At the PBEsol ΔSCF on r2SCAN+rVV10 geometries level, a Cl atom (bonded to Mo, and to In of the surface) of intact adsorbed MoO2Cl2 on clean (110) surface of In0.5Ga0.5As (adsorption density 0.69 nm⁻²) (remark: not checked against measurements; the alloy is an ordered stand-in) shows a Cl 2p3/2 binding energy minus that of Cl bonded to Mo in gaseous MoO2Cl2 of -2.94 eV.

At the r2SCAN ΔSCF on r2SCAN+rVV10 geometries level, a Cl atom (bonded to Hf of the surface; accepting 3 H bonds from O) of reacted HCl (split into Cl (on Hf) and H (on O)) on hydroxyl-covered m-HfO2(-111) with terminal OH at 2.3/nm², bridging OH at 2.3/nm² and H2O at 2.3/nm² (adsorption density 0.76 nm⁻²) (remark: not checked against measurements; other products may be lower) shows a Cl 2p3/2 binding energy minus that of Cl bonded to H in gaseous HCl of -4.02 eV, a Cl 2p3/2 binding-energy shift excluding final-state relaxation, relative to Cl bound to H in gaseous HCl of -1.40 eV and a final-state component ΔE_final of the Cl 2p3/2 shift from Cl bonded to H in HCl gas of -2.62 eV.

At the HSE06 ΔSCF on r2SCAN+rVV10 geometries level, a Cl atom (bonded to Nb; Cl-Nb 2.33 Å; one of 4 alike) of intact adsorbed NbCl5 on Si(100)-(2×1) slab with one OH at the same end of every dimer in a row and one H at the opposite end (adsorption density 0.85 nm⁻²) (remark: not checked against measurements; the surface is metastable, as it has a lower form; less sure, as electrons probably drifted into a level that the hole pulls down) shows a core-level Cl 2p3/2 binding-energy shift relative to Cl bonded to Nb in gaseous NbCl5, a mean over 5 such atoms of -2.45 eV.

According to r2SCAN ΔSCF on r2SCAN+rVV10 geometries, a Cl atom (bonded to Ta, and to Ru of the surface; one of 2 alike) of intact adsorbed TaCl5 on uncovered (0001) face of ruthenium (adsorption density 0.99 nm⁻²) (remark: not checked against measurements) has a ΔEB(Cl 2p3/2) + Φ(adsorbate-free surface), relative to the average over 5 Cl bonded to Ta in gaseous TaCl5 of -1.88 eV, an initial-state part of the Cl 2p3/2 shift (relative to Cl bonded to Ta in gaseous TaCl5, a mean over 5 such atoms, after adding the adsorbate-free surface's work function) of 0.62 eV and a final-state (screening) part of the Cl 2p3/2 shift (relative to Cl bonded to Ta in gaseous TaCl5, a mean over 5 such atoms, after adding the adsorbate-free surface's work function) of -2.50 eV.

At the RPBE ΔSCF on r2SCAN+rVV10 geometries level, a Cl atom (in Cl3Hf; bonded to Hf, and to 2 W of the surface) of the adsorbed product of the step HfCl4 → HfCl3* + Cl* on W(110)-(2×1) with 0.5 ML of O in threefold hollow sites (adsorption density 0.88 nm⁻²) (remark: not checked against measurements; the product may have lower forms) shows a BE(Cl 2p3/2) + Φ(adsorbate-free surface) − BE(Cl 2p3/2, Cl bonded to Hf in HfCl4 gas) of -2.17 eV.

At the r2SCAN ΔSCF on r2SCAN+rVV10 geometries level, a Cl atom (in Cl5Si2; bonded to Si; accepting an H bond from S; one of 5 alike) of the adsorbed product of the step S-H* + Si2Cl6 → S-Si(SiCl3)Cl2* + HCl (SiCl3 = trichlorosilyl) on zinc-blende ZnS(110) with one H2S per top-layer Zn, one third dissociated to SH + H (adsorption density 0.82 nm⁻²) (remark: not checked against measurements; the surface is metastable, as it has a lower form; the product may have lower forms) shows a Cl 2p3/2 binding energy minus that of Cl bonded to Si in gaseous Si2Cl6 of -1.66 eV, a Cl 2p3/2 binding-energy shift excluding final-state relaxation, relative to Cl bound to Si in gaseous Si2Cl6 of -0.35 eV and a final-state component ΔE_final of the Cl 2p3/2 shift from Cl bonded to Si in Si2Cl6 gas of -1.31 eV.

According to RPBE ΔSCF on r2SCAN+rVV10 geometries, a Cl atom (bonded to Mo, and to 3 Co of the surface) of intact adsorbed MoOCl4 on bare Co(0001) (coverage 1.19 per nm²) (remark: not checked against measurements; at best metastable, as a reacted form is lower) has a BE(Cl 2p3/2) + Φ(adsorbate-free surface) − BE(Cl 2p3/2, Cl bonded to Mo in MoOCl4 gas) of -2.07 eV.

At the r2SCAN ΔSCF on r2SCAN+rVV10 geometries level, a Cl atom (bonded to Si, and to Rh of the surface; one of 2 alike) of intact adsorbed SiMeCl3 on uncovered (111) face of rhodium (adsorption density 1.01 nm⁻²) (remark: not checked against measurements; at best metastable, as a reacted form is lower) shows a core-level Cl 2p3/2 binding-energy shift (relative to Cl bonded to Si in gaseous SiMeCl3, after adding the adsorbate-free surface's work function) of -0.90 eV, an initial-state part of the Cl 2p3/2 shift (relative to Cl bonded to Si in gaseous SiMeCl3, after adding the adsorbate-free surface's work function) of 1.59 eV and a final-state (screening) part of the Cl 2p3/2 shift (relative to Cl bonded to Si in gaseous SiMeCl3, after adding the adsorbate-free surface's work function) of -2.49 eV.

At the r2SCAN ΔSCF on r2SCAN+rVV10 geometries level, a Cl atom (bonded to Si of the surface) of reacted HCl (split into Cl (on Si) and H (on C)) on bare (11-20) face of 4H-SiC (adsorption density 0.93 nm⁻²) (remark: not checked against measurements; other products may be lower) shows a Cl 2p3/2 binding energy minus that of Cl bonded to H in gaseous HCl of -3.33 eV, a Cl 2p3/2 binding-energy shift excluding final-state relaxation, relative to Cl bound to H in gaseous HCl of -0.52 eV and a final-state component ΔE_final of the Cl 2p3/2 shift from Cl bonded to H in HCl gas of -2.81 eV.

According to r2SCAN ΔSCF on r2SCAN+rVV10 geometries, a Cl atom (bonded to Al; accepting 2 H bonds from O) of intact adsorbed AlMe2Cl on amorphous Si2N2O terminated with 1.7 NH2, 3.4 OH and 3.4 NH per nm² (adsorption density 0.85 nm⁻²) (remark: not checked against measurements; one small patch, and a learned potential made the glass; the surface is metastable, as it has a lower form) has a Cl 2p3/2 core-level shift vs. gas-phase dimethylaluminum chloride (Cl bonded to Al) of -1.41 eV, an initial-state part of the Cl 2p3/2 shift (relative to Cl bonded to Al in gaseous AlMe2Cl) of -0.39 eV and a final-state (screening) part of the Cl 2p3/2 shift (relative to Cl bonded to Al in gaseous AlMe2Cl) of -1.02 eV.

According to HSE06 ΔSCF on r2SCAN+rVV10 geometries, a Cl atom (in BCl2; bonded to B; one of 2 alike) of the adsorbed product of the step Si-H* + BCl3 → Si-BCl2* + HCl on Si0.5Ge0.5(100)-(2×1):H with one H per dimer atom (adsorption density 0.82 nm⁻²) (remark: not checked against measurements; one random arrangement of the alloy; the product may have lower forms) has a Cl 2p3/2 binding energy minus that of Cl bonded to B in gaseous BCl3 of -2.25 eV.

At the r2SCAN ΔSCF on r2SCAN+rVV10 geometries level, a Cl atom (bonded to Al, and to Zr of the surface) of intact adsorbed AlMe2Cl on bare monoclinic ZrO2(-111) (coverage 0.75 per nm²) (remark: not checked against measurements) shows a Cl 2p3/2 core-level shift vs. gas-phase dimethylaluminum chloride (Cl bonded to Al) of -1.26 eV, an initial-state part of the Cl 2p3/2 shift (relative to Cl bonded to Al in gaseous AlMe2Cl) of 0.26 eV and a final-state (screening) part of the Cl 2p3/2 shift (relative to Cl bonded to Al in gaseous AlMe2Cl) of -1.52 eV.

At the HSE06 ΔSCF on r2SCAN+rVV10 geometries level, a Cl atom (bonded to Zr, and to Al of the surface; one of 2 alike) of intact adsorbed ZrCl4 on AlN(0001), with three F for every four top Al atoms (coverage 1.00 per nm²) (remark: not checked against measurements; the slab has an unscreened polarization field; a bond of the surface opens) shows a Cl 2p3/2 binding energy minus that of Cl bonded to Zr in gaseous ZrCl4 of -0.41 eV.

According to PBEsol ΔSCF on r2SCAN+rVV10 geometries, a Cl atom (in Cl4Ta; bonded to Ta) of reacted TaCl5 (split into Cl4Ta (on Ir and O) and Cl (on Ir)) on p(2×2)-O/Ir(111) (0.25 ML, fcc hollow) (adsorption density 0.98 nm⁻²) (remark: not checked against measurements; other products may be lower) has a ΔEB(Cl 2p3/2) + Φ(adsorbate-free surface), relative to the average over 5 Cl bonded to Ta in gaseous TaCl5 of -2.20 eV.